Calculated properties

Crystal  Space group  Case  Method  Remark  Result
ScCu4In  F-43m, no. 216  r2SCAN-relaxed structure  GGA-PBEsol  -  product ρλ of resistivity and mean free path (constant mean free path) 106 ×10⁻¹⁶ Ω m²
diamond cubic Si  -  Mn_Si center, charge -1, spin 2, about Cs symmetry, nucleus: Si with 3 Si at 2.33 to 2.36 Å and 1 Mn at 2.47 Å, 2.47 Å from the atom with the most spin  r²SCAN on HSE06 geometries  may be spin-contaminated; the isotropic part lacks core polarization  isotropic ²⁹Si hyperfine coupling a 38.8 MHz; axial ²⁹Si hyperfine coupling b (A∥ = a + 2b) 5.04 MHz
O in place of N at the 180° domain wall on (21-30) in wurtzite AlN  -  an IDB* with a kink every 2½ cells, whose step moves those kinks, charge +1, one defect per 123 Å² of wall  HSE06 on r²SCAN+rVV10 geometries  not checked against measurements; uncorrected for its images' field, which can attract the wall  barrier for the wall to step through the defect (easier direction) 1.100 eV; barrier for the wall to step through the defect (harder direction) 1.104 eV; highest overall climb for the wall to pass the defect (easier direction) 1.643 eV; highest overall climb for the wall to pass the defect (harder direction) 1.655 eV
monoclinic HfO2  -  Vac_O center, charge -1, spin 1/2, on the O site with 4 Hf at a mean 2.20 Å, about C1 symmetry, nucleus: Hf with 6 O at 2.09 to 2.21 Å, 3.26 Å from the atom with the most spin  DD-PBE0 on HSE06 geometries  hardly checked against measurements for such a metal; the orbital term is left out, and may be large; the isotropic part lacks core polarization  isotropic ¹⁷⁷Hf hyperfine coupling a -16.5 MHz; axial ¹⁷⁷Hf hyperfine coupling b (A∥ = a + 2b) 7.49 MHz
amorphous Al2SiO5  -  reaction Si-O + H2O → Si-OH + H-O of one molecule with one Si-O bond, at one 1.61 Å bond picked as typical, with the attacked Si bonded to 4 O, and the leaving O to 2 Si at an angle of 144° to the bond  r²SCAN+rVV10  a learned potential made the glass; other bonds change too; the highest of 2 saddles; a higher saddle may lie on the way  zero-point correction to the transition-state energy (relative to the free gas and the empty glass) 0.00 eV
polar orthorhombic (Pca21) HfO2 with Ce on 6.25% of the cation sites  -  (111) film at 0% biaxial strain, one quasi-random Hf30Ce2O64 cell, uniform polarization reversal through the tetragonal structure  DFT-LDA  not checked against measurements  switching barrier 64.6 meV per formula unit; energy of the reversed state relative to the start, with the dopants left in place 3.1 meV per formula unit; spontaneous polarization (half the charge switched along c) 54.0 μC/cm²
one oxygen atom incorporated on the tantalum sublattice of TaSi2 at 4.2 Å below the silicon-terminated (10-12) face  -  relaxed O position: off-site  BEEF-vdW on rescaled rev-vdW-DF2 geometries  the same calculation in rev-vdW-DF2 missed its lab check on pure metals  substitution energy (O taken from gaseous H2O minus H2, Ta returned to solid Ta) 4.23 eV
a-Al2O3 with an OH site density of 7.2 sites/nm²  -  tetrakis(dimethylamido)hafnium adsorbed on a full inhibitor layer of acetic acid (bound by AcOH + OH* → C2H3O2* + H2O; 5.4 per nm²), less one molecule per cell,, 1.11 nm² periodic slab model  r²SCAN+rVV10  one patch of a glass that a learned potential made; the reference layer relaxed to a lower form; the slab has a lower form  shortest distance from the molecule's Hf to an inhibitor's O 2.37 Å; height of the precursor's Hf above the undisturbed layer's top heavy atom 1.6 Å; net Bader charge of the adsorbed molecule 0.05 e
adsorbed Mo(CO)2 on Mo(321) with preadsorbed N at 10.8 atoms/nm²  -  periodic surface cell of 1.11 square nanometres  rev-vdW-DF2  the surface itself rearranges; the layer rearranges into a higher form than its reference, and a lower one may exist; the layer has a lower arrangement that the search missed; the search may have missed a lower arrangement of the layer  net Bader charge on the adsorbate 0.24 e; work function change on adsorption 0.23 eV; highest harmonic wavenumber of the adsorbate 1989 cm-1
P63mc phase of ZnO incorporating 2.6×10²¹ Mg atoms per cm³ in place of 6.25% of its Zn atoms  -  neutral dopants in a periodic supercell, undoped r2SCAN lattice parameters, without SOC  LAK on r²SCAN geometries  not checked against measurements  dopant scattering potential for electrons (rms matrix element times cell volume, between states 0.60 Å⁻¹ apart and 1.05 eV from the band edge) 24 eV Å³
amorphous In-Ga-O with In:Ga = 1:2  -  O atom (bonded to 3 Ga; 3.08 Å from the defect) at interstitial H (charge +1; as a hydroxyl; nearest metals Ga at 2.5 Å, Ga at 2.6 Å, In at 2.7 Å, Ga at 2.7 Å and In at 2.9 Å)  r²SCAN  such values missed their lab check; a learned potential made the glass; includes a lasting rearrangement of the glass  quadrupole coupling C_Q of ¹⁷O 7.04 MHz; field-gradient asymmetry η 0.35
solid In2(C4H10N2O2)(Me)4 (C4H10N2O2 has SMILES CN([O-])CCN(C)[O-])  -  molecular crystal, space group Pbcn, 4 formula units per primitive cell, hypothetical packing copied from the Ga analogue  rev-vdW-DF2  this method missed its lab check on differences between like compounds; the real compound may be bridged, and far less volatile; this functional's sublimation energies depend on the pseudopotentials  static sublimation energy (no vibrations) 108.8 kJ/mol; sublimation enthalpy at 298 K (estimated as the static energy minus 2RT) 103.8 kJ/mol; energy to separate the crystal into unrelaxed molecules 114.0 kJ/mol; energy change of a free molecule on relaxing from its shape in the crystal -5.3 kJ/mol